Computed values

amorphous InGaZnO4, In atom (bonded to 5 O; 3.61 Å from the defect) at interstitial H (charge +1; as a hydroxyl; nearest metals Zn at 2.2 Å, In at 2.6 Å, Ga at 2.7 Å, In at 2.8 Å and Ga at 2.9 Å)
functional: LAK on r2SCAN geometries
remark: such values missed their lab check, which had only other elements; a learned potential made the glass
quadrupole coupling C_Q of ¹¹⁵In: -158 MHz